1. TaCuCOF<sub>6</sub> [P2<sub>1</sub>3, #198], element: O: BSE on r2SCAN energy of the first O K-edge peak below the conduction band minimum (BSE) 5.9 eV, O K-edge XLD 0.00 Mb